Computed values

Compound, Symmetry, Case, Method, Remark, Result
3C-SiC, F-43m, "Ga migration by the interstitial mechanism, path: the lowest for long-range travel, charge +3", r²SCAN, a rival form or path lies close; not checked against measurements, "energy barrier to migration with the cell volume changed hydrostatically by -1.5% 2.779 eV; energy barrier to migration with the cell volume changed hydrostatically by +1.5% 2.699 eV; migration energy at -2% biaxial strain in the (001) plane for the most favorable orientation 2.804 eV; migration energy at +2% biaxial strain in the (001) plane for the most favorable orientation 2.661 eV; migration energy at -1% strain under uniaxial stress along [110], most favorable orientation 2.718 eV; migration energy at +1% strain under uniaxial stress along [110], most favorable orientation 2.686 eV"
ordered Hf0.5Zr0.5O2, Pc, "Fe hopping between interstitial positions, an ordered alloy, path: the lowest for long-range travel along one line, charge +3", r²SCAN, a change of spin could lower the barrier; a rival form or path lies close; the supercell may bias an open shell's anisotropy; not checked against measurements, energy barrier to migration with the cell volume changed hydrostatically by -1.5% 3.156 eV; energy barrier to migration with the cell volume changed hydrostatically by +1.5% 3.264 eV; activation energy for migration under -2% biaxial strain in the (001) plane 3.084 eV; activation energy for migration under +2% biaxial strain in the (001) plane 3.344 eV; Em under [100] uniaxial stress at -1% strain 3.169 eV; Em under [100] uniaxial stress at +1% strain 3.262 eV
gallium nitride, -, "O hopping between interstitial positions, path: the lowest for long-range travel within one plane, charge 0", r²SCAN, a rival form or path lies close; not checked against measurements, "energy barrier to migration with the cell volume changed hydrostatically by -1.5% 1.779 eV; energy barrier to migration with the cell volume changed hydrostatically by +1.5% 1.785 eV; activation energy for migration under -2% biaxial strain in the (001) plane 2.114 eV; activation energy for migration under +2% biaxial strain in the (001) plane 1.716 eV; migration energy at -1% strain under uniaxial stress along [100], most favorable orientation 1.840 eV; migration energy at +1% strain under uniaxial stress along [100], most favorable orientation 1.743 eV"
germanium, -, "vacancy-mediated Se diffusion on the Ge sublattice, path: the lowest for long-range travel, charge -2", r²SCAN, this method missed its lab check, "energy barrier to migration with the cell volume changed hydrostatically by -1.5% 1.271 eV; energy barrier to migration with the cell volume changed hydrostatically by +1.5% 1.310 eV; migration energy at -2% biaxial strain in the (001) plane for the most favorable orientation 1.233 eV; migration energy at +2% biaxial strain in the (001) plane for the most favorable orientation 1.316 eV; migration energy at -1% strain under uniaxial stress along [110], most favorable orientation 1.264 eV; migration energy at +1% strain under uniaxial stress along [110], most favorable orientation 1.276 eV"
wurtzite ZnO, P63mc, "K migration by the interstitial mechanism, path: the lowest for long-range travel within one plane, charge +1", r²SCAN, a rival form or path lies close; not checked against measurements, "energy barrier to migration with the cell volume changed hydrostatically by -1.5% 0.514 eV; energy barrier to migration with the cell volume changed hydrostatically by +1.5% 0.365 eV; activation energy for migration under +2% biaxial strain in the (001) plane 0.224 eV; migration energy at -1% strain under uniaxial stress along [100], most favorable orientation 0.472 eV; migration energy at +1% strain under uniaxial stress along [100], most favorable orientation 0.414 eV"
aluminum nitride, -, "Zr hopping between interstitial positions, path: the lowest for long-range travel within one plane, charge +2", r²SCAN, not checked against measurements, "energy barrier to migration with the cell volume changed hydrostatically by -1.5% 2.042 eV; energy barrier to migration with the cell volume changed hydrostatically by +1.5% 2.146 eV; activation energy for migration under -2% biaxial strain in the (001) plane 1.984 eV; activation energy for migration under +2% biaxial strain in the (001) plane 2.154 eV; migration energy at -1% strain under uniaxial stress along [100], most favorable orientation 2.046 eV; migration energy at +1% strain under uniaxial stress along [100], most favorable orientation 2.087 eV"
monoclinic hafnium oxide, -, "vacancy-mediated S diffusion on the O sublattice, path: the lowest for long-range travel within one plane, charge +2", r²SCAN, a rival form or path lies close; not checked against measurements, energy barrier to migration with the cell volume changed hydrostatically by -1.5% 2.540 eV; energy barrier to migration with the cell volume changed hydrostatically by +1.5% 2.418 eV; activation energy for migration under -2% biaxial strain in the (001) plane 2.483 eV; activation energy for migration under +2% biaxial strain in the (001) plane 2.445 eV; Em under [100] uniaxial stress at -1% strain 2.446 eV; Em under [100] uniaxial stress at +1% strain 2.531 eV
sinoite (disilicon dinitride oxide), -, "Ge hopping between interstitial positions, path: the lowest for long-range travel along one line, charge +2", r²SCAN, not checked against measurements, energy barrier to migration with the cell volume changed hydrostatically by -1.5% 0.732 eV; energy barrier to migration with the cell volume changed hydrostatically by +1.5% 0.633 eV; activation energy for migration under -2% biaxial strain in the (001) plane 0.767 eV; activation energy for migration under +2% biaxial strain in the (001) plane 0.608 eV; Em under [100] uniaxial stress at -1% strain 0.652 eV; Em under [100] uniaxial stress at +1% strain 0.713 eV
cassiterite (tin dioxide), -, "F hopping between interstitial positions, path: the lowest for long-range travel along one line, charge -1", r²SCAN, not checked against measurements, "energy barrier to migration with the cell volume changed hydrostatically by -1.5% 0.115 eV; energy barrier to migration with the cell volume changed hydrostatically by +1.5% 0.091 eV; activation energy for migration under -2% biaxial strain in the (001) plane 0.120 eV; activation energy for migration under +2% biaxial strain in the (001) plane 0.091 eV; migration energy at -1% strain under uniaxial stress along [100], most favorable orientation 0.063 eV; migration energy at +1% strain under uniaxial stress along [100], most favorable orientation 0.060 eV"
silver, -, "vacancy-mediated Co diffusion on the Ag sublattice, path: the lowest for long-range travel", GGA-PBEsol, a rival form or path lies close; this method missed its lab check, "energy barrier to migration with the cell volume changed hydrostatically by -1.5% 0.947 eV; energy barrier to migration with the cell volume changed hydrostatically by +1.5% 0.866 eV; migration energy at -2% biaxial strain in the (111) plane for the most favorable orientation 0.948 eV; migration energy at +2% biaxial strain in the (111) plane for the most favorable orientation 0.843 eV; migration energy at -1% strain under uniaxial stress along [100], most favorable orientation 0.884 eV; migration energy at +1% strain under uniaxial stress along [100], most favorable orientation 0.851 eV"
zinc-blende AlAs, F-43m, "O migration by the interstitial mechanism, path: the lowest for long-range travel, charge 0", r²SCAN, a rival form or path lies close; not checked against measurements, energy barrier to migration with the cell volume changed hydrostatically by -1.5% 1.317 eV
bixbyite indium oxide, Ia-3, "vacancy-mediated Mg diffusion on the In sublattice, path: the lowest for long-range travel, charge -4", r²SCAN, the pair may not be bound; a rival form or path lies close; not checked against measurements, "energy barrier to migration with the cell volume changed hydrostatically by -1.5% 2.043 eV; energy barrier to migration with the cell volume changed hydrostatically by +1.5% 1.955 eV; migration energy at -2% biaxial strain in the (001) plane for the most favorable orientation 1.779 eV; migration energy at +2% biaxial strain in the (001) plane for the most favorable orientation 1.769 eV; migration energy at -1% strain under uniaxial stress along [110], most favorable orientation 1.960 eV; migration energy at +1% strain under uniaxial stress along [110], most favorable orientation 1.953 eV"
iridium, -, "migration of the Ir vacancy, path: a nearest-neighbour hop", GGA-PBEsol, this method missed its lab check, "energy barrier to migration with the cell volume changed hydrostatically by -1.5% 2.896 eV; energy barrier to migration with the cell volume changed hydrostatically by +1.5% 2.657 eV; migration energy at -2% biaxial strain in the (111) plane for the most favorable orientation 2.881 eV; migration energy at +2% biaxial strain in the (111) plane for the most favorable orientation 2.442 eV; migration energy at -1% strain under uniaxial stress along [100], most favorable orientation 2.721 eV; migration energy at +1% strain under uniaxial stress along [100], most favorable orientation 2.580 eV"
CuAu-I ordered InGaAs2, P-4m2, "P migration by the vacancy mechanism, an ordered alloy, path: the lowest for long-range travel within one plane, on As's site, paired with a vacancy of As, charge +1", r²SCAN, a rival form or path lies close; not checked against measurements, "energy barrier to migration with the cell volume changed hydrostatically by -1.5% 2.549 eV; energy barrier to migration with the cell volume changed hydrostatically by +1.5% 2.387 eV; activation energy for migration under -2% biaxial strain in the (001) plane 2.706 eV; activation energy for migration under +2% biaxial strain in the (001) plane 2.204 eV; Em under uniaxial stress along [100] (tetragonal axes) at -1% strain, most favourable orientation 2.584 eV; Em under uniaxial stress along [100] (tetragonal axes) at +1% strain, most favourable orientation 2.465 eV"
magnesium oxide, -, "vacancy-mediated N diffusion on the O sublattice, path: the lowest for long-range travel, charge +1", r²SCAN, a rival form or path lies close; not checked against measurements, "energy barrier to migration with the cell volume changed hydrostatically by -1.5% 2.638 eV; energy barrier to migration with the cell volume changed hydrostatically by +1.5% 2.532 eV; migration energy at -2% biaxial strain in the (001) plane for the most favorable orientation 2.628 eV; migration energy at +2% biaxial strain in the (001) plane for the most favorable orientation 2.390 eV; migration energy at -1% strain under uniaxial stress along [110], most favorable orientation 2.529 eV; migration energy at +1% strain under uniaxial stress along [110], most favorable orientation 2.405 eV"
theta-alumina, -, "F hopping between interstitial positions, path: the lowest for long-range travel along one line, charge -1", r²SCAN, not checked against measurements, energy barrier to migration with the cell volume changed hydrostatically by -1.5% 0.599 eV; energy barrier to migration with the cell volume changed hydrostatically by +1.5% 0.699 eV; activation energy for migration under -2% biaxial strain in the (001) plane 0.588 eV; activation energy for migration under +2% biaxial strain in the (001) plane 0.752 eV; Em under [100] uniaxial stress at -1% strain 0.538 eV; Em under [100] uniaxial stress at +1% strain 0.760 eV
Ta, Im-3m, "C migration by the interstitial mechanism, path: the lowest for long-range travel", GGA-PBEsol, this method missed its lab check, "energy barrier to migration with the cell volume changed hydrostatically by -1.5% 1.631 eV; energy barrier to migration with the cell volume changed hydrostatically by +1.5% 1.594 eV; migration energy at -2% biaxial strain in the (110) plane for the most favorable orientation 1.581 eV; migration energy at +2% biaxial strain in the (110) plane for the most favorable orientation 1.631 eV; migration energy at -1% strain under uniaxial stress along [100], most favorable orientation 1.579 eV; migration energy at +1% strain under uniaxial stress along [100], most favorable orientation 1.658 eV"
monoclinic ZrO2, P21/c, "Ge migration by the vacancy mechanism, path: the lowest for long-range travel along one line, on Zr's site, paired with a vacancy of Zr, charge -4", r²SCAN, a rival form or path lies close; not checked against measurements, energy barrier to migration with the cell volume changed hydrostatically by -1.5% 2.507 eV; energy barrier to migration with the cell volume changed hydrostatically by +1.5% 2.640 eV; activation energy for migration under -2% biaxial strain in the (001) plane 2.101 eV; activation energy for migration under +2% biaxial strain in the (001) plane 2.973 eV; Em under [100] uniaxial stress at -1% strain 2.481 eV; Em under [100] uniaxial stress at +1% strain 2.720 eV
zinc-blende Si0.5Ge0.5, -, "Mg hopping between interstitial positions, an ordered alloy, path: the lowest for long-range travel, charge +2", r²SCAN, not checked against measurements, "energy barrier to migration with the cell volume changed hydrostatically by -1.5% 0.978 eV; energy barrier to migration with the cell volume changed hydrostatically by +1.5% 0.897 eV; migration energy at -2% biaxial strain in the (001) plane for the most favorable orientation 1.004 eV; migration energy at +2% biaxial strain in the (001) plane for the most favorable orientation 0.865 eV; migration energy at -1% strain under uniaxial stress along [110], most favorable orientation 0.931 eV; migration energy at +1% strain under uniaxial stress along [110], most favorable orientation 0.900 eV"
monoclinic gallium oxide, -, "vacancy-mediated Zn diffusion on the Ga sublattice, path: the lowest for long-range travel along one line, charge -4", r²SCAN, the pair may not be bound; a rival form or path lies close; not checked against measurements, energy barrier to migration with the cell volume changed hydrostatically by -1.5% 2.106 eV; energy barrier to migration with the cell volume changed hydrostatically by +1.5% 2.064 eV; activation energy for migration under -2% biaxial strain in the (001) plane 1.934 eV; activation energy for migration under +2% biaxial strain in the (001) plane 2.124 eV; Em under [100] uniaxial stress at -1% strain 1.989 eV; Em under [100] uniaxial stress at +1% strain 2.189 eV
beta-silicon nitride, P63/m, "H hopping between interstitial positions, path: the lowest for long-range travel along one line, charge -1", r²SCAN, a rival form or path lies close; not checked against measurements, "energy barrier to migration with the cell volume changed hydrostatically by -1.5% 0.631 eV; energy barrier to migration with the cell volume changed hydrostatically by +1.5% 0.847 eV; activation energy for migration under -2% biaxial strain in the (001) plane 0.348 eV; activation energy for migration under +2% biaxial strain in the (001) plane 1.141 eV; migration energy at -1% strain under uniaxial stress along [100], most favorable orientation 0.668 eV; migration energy at +1% strain under uniaxial stress along [100], most favorable orientation 0.813 eV"
diamond cubic Si, Fd-3m, "C migration by the interstitial mechanism, path: the lowest for long-range travel, charge 0", r²SCAN, this method missed its lab check, "energy barrier to migration with the cell volume changed hydrostatically by -1.5% 0.629 eV; energy barrier to migration with the cell volume changed hydrostatically by +1.5% 0.718 eV; migration energy at -2% biaxial strain in the (001) plane for the most favorable orientation 0.864 eV; migration energy at +2% biaxial strain in the (001) plane for the most favorable orientation 0.717 eV; migration energy at -1% strain under uniaxial stress along [110], most favorable orientation 0.721 eV; migration energy at +1% strain under uniaxial stress along [110], most favorable orientation 0.668 eV"
alpha-quartz silica, P3221, "Al hopping between interstitial positions, path: the lowest for long-range travel along one line, charge +3", r²SCAN, a rival form or path lies close; not checked against measurements, "energy barrier to migration with the cell volume changed hydrostatically by -1.5% 0.178 eV; energy barrier to migration with the cell volume changed hydrostatically by +1.5% 0.206 eV; activation energy for migration under -2% biaxial strain in the (001) plane 0.234 eV; activation energy for migration under +2% biaxial strain in the (001) plane 0.158 eV; migration energy at -1% strain under uniaxial stress along [100], most favorable orientation 0.181 eV; migration energy at +1% strain under uniaxial stress along [100], most favorable orientation 0.173 eV"
C54 titanium disilicide, Fddd, "vacancy-mediated Ag diffusion on the Ti sublattice, path: the lowest for long-range travel along one line", GGA-PBEsol, a rival form or path lies close; not checked against measurements, energy barrier to migration with the cell volume changed hydrostatically by -1.5% 4.434 eV; energy barrier to migration with the cell volume changed hydrostatically by +1.5% 4.211 eV; activation energy for migration under -2% biaxial strain in the (001) plane 4.510 eV; activation energy for migration under +2% biaxial strain in the (001) plane 4.050 eV; Em under [100] uniaxial stress at -1% strain 4.386 eV; Em under [100] uniaxial stress at +1% strain 4.245 eV
CaF2-type cobalt disilicide, -, "vacancy-mediated Zn diffusion on the Co sublattice, path: the lowest for long-range travel", GGA-PBEsol, not checked against measurements, "energy barrier to migration with the cell volume changed hydrostatically by -1.5% 2.991 eV; energy barrier to migration with the cell volume changed hydrostatically by +1.5% 2.767 eV; migration energy at -2% biaxial strain in the (001) plane for the most favorable orientation 2.922 eV; migration energy at +2% biaxial strain in the (001) plane for the most favorable orientation 2.766 eV; migration energy at -1% strain under uniaxial stress along [100], most favorable orientation 2.884 eV; migration energy at +1% strain under uniaxial stress along [100], most favorable orientation 2.835 eV"
carbon, Fd-3m, "Sb hopping between interstitial positions, path: the lowest for long-range travel, charge 0", r²SCAN, a rival form or path lies close; this method missed its lab check, "energy barrier to migration with the cell volume changed hydrostatically by -1.5% 5.964 eV; energy barrier to migration with the cell volume changed hydrostatically by +1.5% 5.861 eV; migration energy at -2% biaxial strain in the (001) plane for the most favorable orientation 5.986 eV; migration energy at +2% biaxial strain in the (001) plane for the most favorable orientation 5.819 eV; migration energy at -1% strain under uniaxial stress along [110], most favorable orientation 5.702 eV; migration energy at +1% strain under uniaxial stress along [110], most favorable orientation 5.853 eV"
rutile GeO2, P42/mnm, "H migration by the interstitial mechanism, path: the lowest for long-range travel along one line, charge +1", r²SCAN, not checked against measurements, "energy barrier to migration with the cell volume changed hydrostatically by -1.5% 0.697 eV; energy barrier to migration with the cell volume changed hydrostatically by +1.5% 0.709 eV; activation energy for migration under -2% biaxial strain in the (001) plane 0.707 eV; activation energy for migration under +2% biaxial strain in the (001) plane 0.689 eV; migration energy at -1% strain under uniaxial stress along [100], most favorable orientation 0.733 eV; migration energy at +1% strain under uniaxial stress along [100], most favorable orientation 0.729 eV"
cubic scandium oxide, Ia-3, "F hopping between interstitial positions, path: the lowest for long-range travel, charge -1", r²SCAN, not checked against measurements, "energy barrier to migration with the cell volume changed hydrostatically by -1.5% 2.099 eV; energy barrier to migration with the cell volume changed hydrostatically by +1.5% 2.058 eV; migration energy at -2% biaxial strain in the (001) plane for the most favorable orientation 1.871 eV; migration energy at +2% biaxial strain in the (001) plane for the most favorable orientation 1.887 eV; migration energy at -1% strain under uniaxial stress along [110], most favorable orientation 2.063 eV; migration energy at +1% strain under uniaxial stress along [110], most favorable orientation 2.068 eV"
copper, -, "vacancy-mediated Ga diffusion on the Cu sublattice, path: the lowest for long-range travel", GGA-PBEsol, a rival form or path lies close; this method missed its lab check, "energy barrier to migration with the cell volume changed hydrostatically by -1.5% 0.863 eV; energy barrier to migration with the cell volume changed hydrostatically by +1.5% 0.813 eV; migration energy at -2% biaxial strain in the (111) plane for the most favorable orientation 0.872 eV; migration energy at +2% biaxial strain in the (111) plane for the most favorable orientation 0.774 eV; migration energy at -1% strain under uniaxial stress along [100], most favorable orientation 0.811 eV; migration energy at +1% strain under uniaxial stress along [100], most favorable orientation 0.781 eV"
cubic boron nitride, -, "Na hopping between interstitial positions, path: the lowest for long-range travel, charge +1", r²SCAN, not checked against measurements, "energy barrier to migration with the cell volume changed hydrostatically by -1.5% 1.936 eV; energy barrier to migration with the cell volume changed hydrostatically by +1.5% 1.679 eV; migration energy at -2% biaxial strain in the (001) plane for the most favorable orientation 1.963 eV; migration energy at +2% biaxial strain in the (001) plane for the most favorable orientation 1.470 eV; migration energy at -1% strain under uniaxial stress along [110], most favorable orientation 1.712 eV; migration energy at +1% strain under uniaxial stress along [110], most favorable orientation 1.541 eV"
ruthenium, -, "vacancy-mediated Mg diffusion on the Ru sublattice, path: the lowest for long-range travel", GGA-PBEsol, a rival form or path lies close; this method missed its lab check, "energy barrier to migration with the cell volume changed hydrostatically by -1.5% 2.440 eV; energy barrier to migration with the cell volume changed hydrostatically by +1.5% 2.342 eV; activation energy for migration under -2% biaxial strain in the (001) plane 2.488 eV; activation energy for migration under +2% biaxial strain in the (001) plane 2.242 eV; migration energy at -1% strain under uniaxial stress along [100], most favorable orientation 2.365 eV; migration energy at +1% strain under uniaxial stress along [100], most favorable orientation 2.340 eV"
tungsten, -, "O hopping between interstitial positions, path: the lowest for long-range travel", GGA-PBEsol, this method missed its lab check, "energy barrier to migration with the cell volume changed hydrostatically by -1.5% 0.178 eV; energy barrier to migration with the cell volume changed hydrostatically by +1.5% 0.210 eV; migration energy at -2% biaxial strain in the (110) plane for the most favorable orientation 0.099 eV; migration energy at -1% strain under uniaxial stress along [100], most favorable orientation 0.141 eV; migration energy at +1% strain under uniaxial stress along [100], most favorable orientation 0.097 eV"